| compound | method | remark | diffusion barrier of the S_RhV_Rh pair along [1-10] [eV] | diffusion barrier of the S_RhV_Rh pair along [22-1] [eV] | Em(S_i) along [1-10], interstitial or interstitialcy [eV] | Em(S_i) along [22-1], interstitial or interstitialcy [eV] |
|---|---|---|---|---|---|---|
| S grain boundary diffusion along the Σ9 (114)[1-10] symmetric tilt boundary in fcc Rh | r²SCAN | this method missed its lab check | 0.96 | 1.41 | 0.97 | 2.50 |